DFT results

1. K2PtH4 [I4/mmm], uniaxial strain ε = -0.8% along [100]: PBEsol (remark: without LO-TO splitting) highest zone-center phonon frequency 2060 cm⁻¹
2. OsCoNiSi6 [P3m1]: PBEsol density of states within about 0.2 eV of the Fermi level 0.356 states/eV per atom